Si$_{4}$GeC$_{3}$ in P-43m, Si-site Al, x_Al = 25%
functional: DFT-PBE
remark: doubtful: the average over energy may be far from the value at the Fermi level itself, and can even change the other way
D(E) averaged from about 0.4 eV below to about 0.4 eV above E$_{F}$: 0.230 states/eV per atom

(100) WMoSi$_{4}$ surface in C2/m, film 7.8 angstroms in thickness
functional: RPBE
electron work function: 4.4 eV

Al$_{2}$PAs in R3m, P-site N, substitution level 1/7
functional: PBE+D3(BJ)
calculated max. energy gap near E$_{F}$: 1.169 eV
calculated energy gap between occupied and unoccupied states: 1.169 eV

(11-20) PbCdSSe surface in R3m, film 4.1 angstroms in thickness
functional: DFT-PBEsol
CBM depth below vacuum: 3.3 eV

ZrPI in P3m1
functional: PET-OMat-S+D3(BJ) (machine-learned potential)
volume per atom: 27 Å^3/atom

TaMoTe$_{4}$ in P-6m2, Mo-site Fe, substitution level 1/4
functional: rev-vdW-DF2
remark: doubtful: the average over energy may be far from the value at the Fermi level itself, and can even change the other way
D(E) averaged from about 0.4 eV below to about 0.4 eV above E$_{F}$: 0.580 states/eV per atom

Ga3AsSb2 in P3m1, (11-20) surface, 8.5 Å film
functional: PBE+D3
CBM depth below vacuum: 3.9 eV

MgZn5O6 in P31m, F substituting for O (site 2 of 3), 1 in 18
functional: PBE+D3(BJ)
calculated max. energy gap near E$_{F}$: 1.276 eV
calculated energy gap between occupied and unoccupied states: 0.000 eV

VSnSe$_{4}$ in P2/m, sheet, layer number N = 1
functional: DFT (LDA)
remark: doubtful: it includes the strain energy of another functional's geometry
ΔE$_{f}$: -0.4 eV per atom

Ga$_{4}$AlP$_{2}$Sb$_{3}$ in P1
functional: HSE06@PBE
calculated energy gap: 1.0 eV

(110) zinc-blende GaP surface in F-43m, film 11.7 angstroms in thickness
functional: DFT-PBE
calculated minimum direct energy gap: 1.751 eV
experiment: bulk GaP (zincblende, F-43m): smallest direct gap = 2.78 eV (300 K, at zone centre)

MgAl in P2/m, Li substituting for Mg (13-fold site), 16.7% Li
functional: DFT-PBEsol
D(E) averaged from about 0.4 eV below to about 0.4 eV above E$_{F}$: 0.403 states/eV per atom

BiSb$_{5}$Te$_{9}$ in Cm, sheet, 2L
functional: PBE+D4
ionization potential: 4.9 eV

KSnAs in P63mc, (10-10) surface, 3.6 Å film
functional: rev-vdW-DF2
γ$_{surf}$: 0.5 J/m^2

Ru$_{2}$Rh in Cmcm
functional: PET-OMat-S (machine-learned potential)
volume per atom: 14 Å^3/atom

WMoS3Te in Pm, sheet, 2 layers
functional: DFT (LDA)
remark: doubtful
CBM depth below vacuum: 5.4 eV